Computed values

According to r2SCAN, a Ga atom (bonded to 6 O; to 5 O without the defect; 3.93 Å from the defect) at an O vacancy holding one H (charge +1; as H on metal; the missing O was bonded to 4 Ga; nearest metals Ga at 1.9 Å, Ga at 2.2 Å, Ga at 2.3 Å, Ga at 2.5 Å and Ga at 3.3 Å) in amorphous In-Ga-O with In:Ga = 1:5 (remark: not checked against measurements; a learned potential made the glass; without the cell's charged background, about 0.2 eV higher per unit of positive charge; with the core hole its sign may differ) has an initial-state Ga 1s core-level shift (CLS) from the mean Ga binding energy in the defect-free film of -0.35 eV and an initial-state ΔBE(Ga 1s) vs. the same atom without the defect of -0.23 eV.
According to r2SCAN, interstitial oxygen complexed with a substitutional hafnium impurity at the aluminum site in α-aluminum oxide (charge -1, C1 symmetry, atom: the defect's O, with 3 Al, 1 Hf and 3 O as neighbours) has a single-atom spring constant k_max along the stiffest direction with all other atoms clamped of 40.4 eV/Å², a self-force constant along the middle principal axis with the rest of the lattice frozen of 20.0 eV/Å² and a smallest eigenvalue of the on-site force-constant matrix with all other atoms held fixed of 16.6 eV/Å².
At the harmonic transition-state theory on r²SCAN+rVV10//rev-vdW-DF2 level, the reaction (CH3)3CN* → CH3C(CH2)(CH3)N* + H* on Si-terminated tetragonal MoSi2(112) precovered with 7.3 N per nm² (1.24 nm² cell) (remark: the same calculation in rev-vdW-DF2 missed its lab check on clean surfaces' barriers; the surface itself rearranges; an adsorbed state may be short-lived; the layer has a lower arrangement that the search missed; may include a further rebuilding of the surface) shows a 200 °C forward rate constant, log10(k/s⁻¹) of -4.7, a 300 °C forward rate constant, log10(k/s⁻¹) of -1.7 and a 400 °C forward rate constant, log10(k/s⁻¹) of 0.5.
At the r²SCAN ΔSCF on r²SCAN+rVV10 geometries level, an N atom (in C6H18AlN3; bonded to 2 C and Al, and to Si of the surface) of reacted Al(NMe2)3 (inserted into a surface Ge-Si bond) on H-terminated Si0.5Ge0.5(100)-(2×1) (one H per dimer atom) (0.82 nm⁻² coverage) (remark: not checked against measurements; one random arrangement of the alloy; other products may be lower) shows an Eb(N 1s) − Eb(1s of N bonded to 2 C and Al in gaseous Al(NMe2)3) of 0.99 eV, an initial-state part of the N 1s shift (relative to N bonded to 2 C and Al in gaseous Al(NMe2)3) of 2.84 eV and a final-state (screening) part of the N 1s shift (relative to N bonded to 2 C and Al in gaseous Al(NMe2)3) of -1.85 eV.
According to harmonic transition-state theory on RPBE//rev-vdW-DF2, the reaction CoCp(CO)2* → CoCp(CO)* + CO* on Co/Si-terminated CoSi(100) precovered with 2.6 N(CH3)2 per nm² (cell cross-section 1.56 nm^2) (remark: an adsorbed state may be short-lived; no saddle, as the path falls straight to the products; may be too fast, as any rise to the separated fragments isn't counted; the reactant is unbound in this method, so this means little) has a 200 °C forward rate constant, log10(k/s⁻¹) of 6.7, a 300 °C forward rate constant, log10(k/s⁻¹) of 7.9 and a 400 °C forward rate constant, log10(k/s⁻¹) of 8.7.
At the r2SCAN level, an O atom (bonded to 2 In and 1 Zn; 3.99 Å from the defect) at an O vacancy holding one H (charge -1; as H on metal; the missing O was bonded to 4 In; nearest metals In at 1.7 Å, In at 1.9 Å, In at 2.6 Å, In at 2.6 Å and In at 4.0 Å) in amorphous In-Ga-Zn oxide (In:Ga:Zn = 10:1:1) (remark: not checked against measurements; a learned potential made the glass; it may ionize in a larger cell; metals trap two of the electrons, and in HSE06 such forms are almost never as stable as charge +1; without the cell's charged background, about 0.2 eV higher per unit of positive charge; with the core hole its sign may differ) shows an initial-state O 1s core-level shift (CLS) from the mean O binding energy in the defect-free film of 0.03 eV and an initial-state ΔBE(O 1s) vs. the same atom without the defect of 0.01 eV.
According to ωB97M-V//ωB97X-D3(BJ), an intermediate minimum on the potential energy surface for the gas-phase oxidative addition RhCl3 + N2H4 → Rh(NH2)2Cl3 (singlet state, old and new bonds both present) (remark: not checked against measurements; a ground state's spin is unsure) has an enthalpy relative to the separated reactants at 298 K of -190.6 kJ mol⁻¹.
According to ωB97M-V/SMD//B3LYP-D4, the aqueous cleavage of the Si-O bond of the silicon oxynitride cluster model Si(NH2)3-OSiH3 by two HF (3 more waters included explicitly, 1 mol dm⁻³ etchant with its components already associated, proceeds associatively) (remark: this method missed its lab check; probably overstates the barrier, as another protonated group would leave first) has a gas-phase electronic energy component of the Gibbs free energy of activation at 25 °C of 54.5 kJ mol⁻¹, a continuum solvation component of the Gibbs free energy barrier at 25 °C of 28.6 kJ mol⁻¹, a zero-point correction to the Gibbs free energy barrier at 25 °C of -6.4 kJ mol⁻¹, a thermal enthalpy correction to ΔG‡ (excluding ZPE) at 25 °C of -0.5 kJ mol⁻¹ and a -TΔS term in the Gibbs free energy barrier at 25 °C of -0.3 kJ mol⁻¹.
At the r²SCAN + T-matrix and Boltzmann transport level, Se on O's site in rutile SnO2 (P42/mnm) (neutral, Se relaxed off the site, 1e20 defects/cm³, averaged over directions) (remark: this method missed its lab check) shows a κph at T = 200 K of 46.5 W/(m·K), a κph at T = 400 K of 24.6 W/(m·K) and a κph at T = 600 K of 16.9 W/(m·K).
At the rev-vdW-DF2 level, the reaction Ni(CH3N(CH3)CH2CHN(CH3)CH3)Cl2* → NiCl2* + CH3N(CH3)CH2CHN(CH3)CH3* on Al/Ni-terminated NiAl(110) (remark: this method missed its lab check) shows a forward activation barrier from the adsorbed reactant of 0.36 eV.
At the PBEsol level, carbon diffusing along a symmetric Σ3 (112)[1-10] tilt boundary in FCC rhodium (remark: the same calculation in r2SCAN missed its lab check) shows an energy of the segregated solute minus that at its most stable site in bulk Rh of -0.55 eV.
At the PBEsol ΔSCF on r²SCAN+rVV10 geometries level, a C atom (bonded to 3 C) of intact adsorbed Pt(MeCp)Me3 on bare Ge(100), with buckled dimers (p(2×2)) (coverage 0.78 per nm²) (remark: its lab check passed, but had no case like this; partly dissociated, with a bond stretched by over 18%; at best metastable, as a reacted form is lower; less sure, as electrons probably drifted into a level that the hole pulls down) shows a C 1s BE (vs. E_vac of the adsorbate-free surface, one-point calibration to experiment) of 289.30 eV.
According to HSE06, a Ga vacancy near the interface of Al2O3 on As-terminated In0.5Ga0.5As(001) (2.4 Å into the In0.5Ga0.5As from interface 2, the lower As-terminated (001) face of In0.5Ga0.5As against Al2O3, at a site bonded to 4 As) (remark: one site in one model; one charge is only metastable; the defect moves or rebonds away from this site; not converged with the cell's size; this method missed its lab check; includes rebonding) has a vertical CTL from q = +2 to q = +3 with respect to the In0.5Ga0.5As VBM of -0.04 eV, a reorganisation energy released in charge state +3 after vertical charge transition from +2 of 0.64 eV and a configuration-coordinate difference ΔQ between the +3 and +2 charge states of 17.7 amu^½ Å.
According to harmonic transition-state theory on rev-vdW-DF2, breakdown of CCHCC already adsorbed on iridium (100) into CHC* and C2* (remark: this method missed its lab check on barriers) has a 200 °C forward rate constant, log10(k/s⁻¹) of -1.6, a 300 °C forward rate constant, log10(k/s⁻¹) of 1.1, a 400 °C forward rate constant, log10(k/s⁻¹) of 2.9 and a log10 kb (s⁻¹ per site, unit coverages) at 300 °C of 1.3.
At the ωB97X-D3(BJ) level, the reactant complex of the gas-phase protolysis TaH3Cp2 + HI → TaH3CpI + CpH (singlet state) shows a hydrogen–carbon distance for the bond that the reaction forms of 2.75 Å and a hydrogen-carbon bond order from Mayer analysis for the bond that the reaction forms of 0.00.
At the rev-vdW-DF2 level, the loss of Cl from Al(CH3CH(CH2)CH3)Cl* to form Al(CH3CH(CH2)CH3)* and Cl* on the mixed Al/Ru termination of RuAl(110) (remark: this method puts whole depositions too far uphill) shows an energy of reaction with all species adsorbed separately of 0.06 eV.
According to PBEsol ΔSCF on r²SCAN+rVV10 geometries, a surface Zn atom (bonded to 3 O, and to S of the adsorbate; 0.1 Å above the adsorbate-free surface's top heavy atom; Zn-O 1.96 to 2.09 Å, Zn-adsorbate S 2.34 Å) beside reacted H2S (split into SH (on Zn) and H (on O)) on pristine wurtzite ZnO(10-10) (0.75 nm⁻² coverage) (remark: its lab check passed, but had no case like this; its calibration, in a metal, may not carry over; other products may be lower) has a Zn 2p3/2 BE (vs. E_vac of the adsorbate-free surface, one-point calibration to experiment) of 1026.82 eV.
At the r²SCAN+rVV10 level, the reaction Si-H + CH3OH → Si-OCH3 + H2 of one molecule with one Si-H bond in non-crystalline SiC hydrogenated to 42 at.% H (cell formula Si40C44H60) (at one 1.49 Å bond picked as typical, with the attacked Si bonded to 1 H and 3 C, and the leaving H to 1 Si, at the transition state) (remark: the glass is a bond-switching model) shows a ν_imag (rest of the glass frozen) of 1082 cm^-1, a Si(attacked)–H(leaving) distance of 1.76 Å, a Si(attacked)–O(molecule) distance of 1.88 Å, a d(O_molecule–H_transferred) of 1.11 Å and a distance between the leaving H and the transferred H of 1.11 Å.
According to ωB97X-D3(BJ), the product complex for the gas-phase ligand-exchange reaction Mo(CH2CHCH2)4 + Si2H6 → MoH(CH2CHCH2)3 + CH2CHCH2SiH2SiH3 (singlet state) has a silicon–carbon distance for the bond that the reaction forms of 1.90 Å and a silicon-carbon bond order from Mayer analysis for the bond that the reaction forms of 1.03.
According to RPBE//rev-vdW-DF2, CH3CH2I* → CH3CHI* + H* on Mo(110) precovered with 2.7 CH2CHCH2/nm² (cell cross-section 1.12 nm^2) (remark: the barrier may be too high, as the path starts above the reactants' lowest state; the clean surface's value is doubtful; a reactant or product has no intact minimum; further bonds break past the saddle) has a ΔETS relative to the clean surface (gas-phase reference for both) of 0.98 eV.
At the ωB97X-D3(BJ) level, gaseous Zr(OMe)4(NHMe2) (name: (dimethylamine)tetramethoxozirconium) shows an energy of zero-point vibrations of 7.125 eV.
At the r²SCAN with HSE06 band edges level, Ti on Si's site in α-Si3N4 (P31c) (on the 6c site with 4 N neighbours at a mean 1.74 Å) (remark: a charge may not be stable; the carriers may be the host's own; this method missed its lab check) shows a minimum stable charge state of -3 e.
At the r²SCAN ΔSCF on r²SCAN+rVV10 geometries level, a C atom (bonded to 2 O and C) of intact adsorbed acetic acid on clean (111)-oriented Cu2O surface (0.81 nm⁻² coverage) (remark: its lab check passed, but had no case like this; another termination may be more stable; the surface is metastable, as it has a lower form; includes a rearrangement of the slab; less sure, as electrons probably drifted into a level that the hole pulls down) shows a C 1s BE (vs. E_vac of the adsorbate-free surface, one-point calibration to experiment) of 293.40 eV.
According to r2SCAN, an In atom (bonded to 6 O; 3.45 Å from the defect) at an O vacancy (charge +2; the missing O was bonded to 1 In, 1 Ga and 2 Zn; nearest metals Ga at 2.3 Å, Zn at 2.3 Å, Zn at 2.5 Å, In at 2.6 Å and Zn at 3.1 Å) in amorphous 3:2:1 indium-gallium-zinc oxide (remark: not checked against measurements; a learned potential made the glass; without the cell's charged background, about 0.2 eV higher per unit of positive charge; with the core hole its sign may differ) has an initial-state In 1s core-level shift (CLS) from the mean In binding energy in the defect-free film of 0.38 eV and an initial-state ΔBE(In 1s) vs. the same atom without the defect of 0.16 eV.